Calculated properties

[r2SCAN+rVV10] Be11C4N2 (Amm2, No. 38): formation energy from the elements = -0.52 eV atom⁻¹
[DFT (r2SCAN)] TiWC2 (P63/mmc): net spin moment = 0.00 μB/atom
[DFT (PBE)] potassium hexaboride (Pm-3m, No. 221): ρ = 2.29 g/cm^3, signed distance to the hull of all other phases (positive above) = -2 meV atom⁻¹, cohesive energy = 5.51 eV atom⁻¹, electronic DOS g(EF) = 0.20 per eV per atom [expt.: density = 2.29 g/cm³ (CaB6 type, cubic, liquid displacement)]
[the learned potential PET-MAD, at its own relaxed structure and not DFT's] La8Tc3I4 (R-3m, No. 166): mean atomic volume of the MLFF-optimized structure = 32.95 Å³ per atom, E_f (MLIP energies, MLIP-relaxed geometries) = -0.651 eV atom⁻¹, machine-learned force field energy above the hull of competing phases at MLFF-optimised geometries = 85 meV atom⁻¹